[r2SCAN] Ti substituting for Si at the (111) twin boundary in MnP-type NiSi, 0.88 solute atoms per nm²: shortest Ti-Ni distance = 2.38 Å, shortest Ti-Si distance = 2.71 Å, expansion normal to the boundary, relative to the clean one = 0.02 Å